[DFT-PBEsol] β-CuCNS [P6_3mc], Se substituting for N, 1 of 8 replaced: net spin magnetic moment per cell = 0.999 Bohr magnetons, largest local spin magnetic moment μ_spin = 0.277 Bohr magnetons
[DFT (r2SCAN)] Cd2MnHgTe4 [Pmm2], Bi substituting for Mn, 1 of 4 replaced (remark: doubtful: the moment doesn't fit the electron count, so bands are partly filled on this k-mesh): net spin magnetic moment per cell = 4.792 Bohr magnetons, largest local spin magnetic moment μ_spin = 4.499 Bohr magnetons
[r2SCAN+rVV10] melilite-type Sr2MnGe2O7, P substituting for O (site 2 of 3), 1 of 28 replaced: net spin magnetic moment per cell = 19 Bohr magnetons, largest local spin magnetic moment μ_spin = 4.166 Bohr magnetons
[DFT (r2SCAN)] La2Ti2SiO9 [C2/m], Ca substituting for La (19-fold site), 1 of 4 replaced: net spin magnetic moment per cell = 1 Bohr magnetons, largest local spin magnetic moment μ_spin = 0.308 Bohr magnetons
[DFT (r2SCAN)] CuFeI4 [C2], Ru substituting for Fe, 1 of 6 replaced (remark: doubtful: a missing or small moment may come from starting with too little spin, or none): net spin magnetic moment per cell = 4 Bohr magnetons
[r2SCAN+D3(BJ)] ZrS3 [P21/m], Ag substituting for Zr, 12.5% Ag: net spin magnetic moment per cell = 1 Bohr magnetons, largest local spin magnetic moment μ_spin = 0.172 Bohr magnetons
[hybrid DFT (HSE06)] Ag2Cr3TaS8 [R-3m], neutral Ag vacancy defect, calculated in a cell of 28 atoms: net spin magnetic moment per cell = 17.11 Bohr magnetons, largest local spin magnetic moment μ_spin = 2.958 Bohr magnetons
[DFT-PBEsol] Cs2CuAuCl6 [I4/mmm], O substituting for Cl (next to 1 Au), 1 of 18 replaced: net spin magnetic moment per cell = 1 Bohr magnetons, largest local spin magnetic moment μ_spin = 0.426 Bohr magnetons
[DFT (r2SCAN)] lanthanum stannate pyrochlore, Re substituting for Sn, 1 of 8 replaced: net spin magnetic moment per cell = 3 Bohr magnetons
[MS-PBEl] CrAu8 [I4/mmm], Pt substituting for Au (next to 10 Au and 2 Cr), 1 in 24 (remark: doubtful): net spin magnetic moment per cell = 13.54 Bohr magnetons
[DFT-PBEsol] KAgRuF6 [P312], neutral Ag self-interstitial, calculated in a cell of 27 atoms: net spin magnetic moment per cell = 5 Bohr magnetons, largest local spin magnetic moment μ_spin = 1.071 Bohr magnetons
[HISS] IrCoPbO6 [P312], neutral O vacancy, 27-atom cell (remark: doubtful: the cells may be in different spin or electronic states, so their differences needn't come from the stated change): net spin magnetic moment per cell = 6.005 Bohr magnetons
[r2SCAN+D4] MgI2 (magnesium diiodide) [P3m1], Se substituting for I (site 3 of 6), 1 of 24 replaced: net spin magnetic moment per cell = 1 Bohr magnetons, largest local spin magnetic moment μ_spin = 0.552 Bohr magnetons
[r2SCAN+rVV10] CoSO4 [Pnma], P substituting for O (3-fold site), 1 in 32 (remark: not the ground state): net spin magnetic moment per cell = 21 Bohr magnetons, largest local spin magnetic moment μ_spin = 2.646 Bohr magnetons
[DFT (r2SCAN)] Ca3Cu2Zn2P4 [P-3m1], Si substituting for P (3-fold site), 1 in 12 (remark: doubtful): net spin magnetic moment per cell = 0.249 Bohr magnetons, largest local spin magnetic moment μ_spin = 0.025 Bohr magnetons
[PBEsol+SOC] orthorhombic lanthanum orthotantalate, Gd substituting for Ta, 1 of 4 replaced: net spin magnetic moment per cell = 6.954 Bohr magnetons, largest local spin magnetic moment μ_spin = 6.728 Bohr magnetons, largest single-atom μ_orb (magnitude) = 0.018 Bohr magnetons
[r2SCAN+D3(BJ)] MgBrAt [C2/m], Na substituting for Mg, 1 of 12 replaced (remark: doubtful: the moment doesn't fit the electron count, so bands are partly filled on this k-mesh): net spin magnetic moment per cell = 0.666 Bohr magnetons, largest local spin magnetic moment μ_spin = 0.076 Bohr magnetons
[rVV10] rhombohedral molybdenum(IV) sulfide, Rh substituting for Mo, 1 of 16 replaced: net spin magnetic moment per cell = 3 Bohr magnetons, largest local spin magnetic moment μ_spin = 0.608 Bohr magnetons
[DFT (r2SCAN)] naquite (iron monosilicide), Zn substituting for Fe, 1 of 16 replaced (remark: doubtful: the moment doesn't fit the electron count, so bands are partly filled on this k-mesh): net spin magnetic moment per cell = 12.32 Bohr magnetons, largest local spin magnetic moment μ_spin = 1.689 Bohr magnetons
[PBEsol+D3(BJ)] TeO3 [R-3c], Au substituting for Te, 25% Au: net spin magnetic moment per cell = 1 Bohr magnetons, largest local spin magnetic moment μ_spin = 0.094 Bohr magnetons
[SCAN+rVV10] BaUSi2O8 [Cmcm], neutral O self-interstitial, calculated in a cell of 24 atoms (remark: doubtful): net spin magnetic moment per cell = 2.001 Bohr magnetons
[HSEsol] MnSn2SbO8 [Cmmm], neutral Sn vacancy defect, calculated in a cell of 24 atoms: net spin magnetic moment per cell = 4 Bohr magnetons, largest local spin magnetic moment μ_spin = 3.049 Bohr magnetons
[Hartree-Fock] SrZnC2N4 [P2_1/m], S substituting for N (site 2 of 3), 1 of 16 replaced: net spin magnetic moment per cell = 1 Bohr magnetons, largest local spin magnetic moment μ_spin = 0.241 Bohr magnetons
[r2SCAN+rVV10] La2BiFeO6 [R3], neutral Bi-on-La antisite (site 2 of 2), 30-atom cell: net spin magnetic moment per cell = 15 Bohr magnetons, largest local spin magnetic moment μ_spin = 4.066 Bohr magnetons